Simulation summary

At the DFT-PBEsol level, ordered Al0.75In0.25GaO3 (space group P-3m1, No. 164) (remark: doubtful: it includes the strain energy of another functional's geometry) shows an energy of mixing from InGaO3 and AlGaO3 in the P63/mmc structure of 17.05 meV/atom.